Computed values

InCa2 (Pnma), r²SCAN geometry, b < a < c setting by r2SCAN + Boltzmann transport with a constant mean free path (remark: this method missed its lab check; the bands' parts of the mean Hall coefficient nearly cancel, so unequal scattering could change even its sign) -> apparent Hall density at T = 295 K based on the magnitude of the average RH 1.24 ×10²² cm⁻³, 295 K Hall mobility per nm of MFP 1.25 cm² V⁻¹ s⁻¹
SrNi2P2 (I4/mmm), r2SCAN structure by LAK + Boltzmann transport with a constant mean free path (remark: the same calculation in r2SCAN missed its lab check; so anisotropic that a polycrystal's value can lie far from the mean) -> apparent Hall density at T = 295 K based on the magnitude of the average RH 50.9 ×10²² cm⁻³, 295 K Hall mobility per nm of MFP 0.114 cm² V⁻¹ s⁻¹
W3NiB3 (Cmcm), r2SCAN structure, axes a < b < c by r2SCAN + spin-orbit coupling + Boltzmann transport with a constant mean free path (remark: the same calculation in r2SCAN missed its lab check) -> apparent Hall density at T = 295 K based on the magnitude of the average RH 2.46 ×10²² cm⁻³, 295 K Hall mobility per nm of MFP 1.60 cm² V⁻¹ s⁻¹
YCoSi2 (Cmcm), r2SCAN structure, axes c < a < b by r2SCAN + Boltzmann transport with a constant mean free path (remark: this method missed its lab check; so anisotropic that a polycrystal's value can lie far from the mean) -> apparent Hall density at T = 295 K based on the magnitude of the average RH 3.67 ×10²² cm⁻³, 295 K Hall mobility per nm of MFP 1.33 cm² V⁻¹ s⁻¹
YAgSb2 (P4/nmm), r2SCAN structure by HSE06 + Boltzmann transport with a constant mean free path (remark: the same calculation in r2SCAN missed its lab check; may not be converged; so anisotropic that a polycrystal's value can lie far from the mean) -> apparent Hall density at T = 295 K based on the magnitude of the average RH 1.34 ×10²² cm⁻³, 295 K Hall mobility per nm of MFP 1.87 cm² V⁻¹ s⁻¹
B2 CdY, cell and coordinates from the r²SCAN meta-GGA by PBEsol + Boltzmann transport with a constant mean free path (remark: the same calculation in r2SCAN missed its lab check) -> apparent Hall density at T = 295 K based on the magnitude of the average RH 3.82 ×10²² cm⁻³, 295 K Hall mobility per nm of MFP 1.30 cm² V⁻¹ s⁻¹
GaTaNi2 (Fm-3m), cell and coordinates from the r²SCAN meta-GGA by r2SCAN + spin-orbit coupling + Boltzmann transport with a constant mean free path (remark: the same calculation in r2SCAN missed its lab check; the lattice has imaginary phonons at 295 K in one or more functionals) -> apparent Hall density at T = 295 K based on the magnitude of the average RH 2.18 ×10²² cm⁻³, 295 K Hall mobility per nm of MFP 2.34 cm² V⁻¹ s⁻¹
NiHf4P (P4/mcc), cell and coordinates from the r²SCAN meta-GGA by r2SCAN + Boltzmann transport with a constant mean free path (remark: this method missed its lab check; the bands' parts of the mean Hall coefficient nearly cancel, so unequal scattering could change even its sign) -> apparent Hall density at T = 295 K based on the magnitude of the average RH 3.54 ×10²² cm⁻³, 295 K Hall mobility per nm of MFP 0.989 cm² V⁻¹ s⁻¹
Li2Pt (P6/mmm), r2SCAN structure by r2SCAN + Boltzmann transport with a constant mean free path (remark: this method missed its lab check; the lattice has imaginary phonons at 295 K in one or more functionals; so anisotropic that a polycrystal's value can lie far from the mean) -> apparent Hall density at T = 295 K based on the magnitude of the average RH 2.23 ×10²² cm⁻³, 295 K Hall mobility per nm of MFP 2.10 cm² V⁻¹ s⁻¹
Heusler InNi2Sc, cell and coordinates from the r²SCAN meta-GGA by HSE06 + Boltzmann transport with a constant mean free path (remark: the same calculation in r2SCAN missed its lab check) -> apparent Hall density at T = 295 K based on the magnitude of the average RH 7.08 ×10²² cm⁻³, 295 K Hall mobility per nm of MFP 0.972 cm² V⁻¹ s⁻¹
Zn17La2 (R-3m), cell and coordinates from the r²SCAN meta-GGA by HSE06 + Boltzmann transport with a constant mean free path (remark: the same calculation in r2SCAN missed its lab check) -> apparent Hall density at T = 295 K based on the magnitude of the average RH 2.06 ×10²² cm⁻³, 295 K Hall mobility per nm of MFP 1.39 cm² V⁻¹ s⁻¹
inverse perovskite InTi3C, cell and coordinates from the r²SCAN meta-GGA by LAK + Boltzmann transport with a constant mean free path (remark: the same calculation in r2SCAN missed its lab check) -> apparent Hall density at T = 295 K based on the magnitude of the average RH 2.73 ×10²² cm⁻³, 295 K Hall mobility per nm of MFP 1.37 cm² V⁻¹ s⁻¹